Computed values

* rhombohedral GeSe in R3m: HSE06 with spin-orbit coupling where it matters, averaged at 300 K mean hole mass in HSE06 0.27 mₑ